DFT results

Crystal & Space group & Case & Functional & Cubic forces at classical thermal displacements percent of harmonic & Four phonon percent of heat carrying phonons scattering & Tunnelling percent of conductivity \\
\hline
triclinic CuMg$_2$P$_2$O$_8$ & P$\bar{1}$ & at 600 kelvin & DFT-r2SCAN & 19 & 11 & 9 \\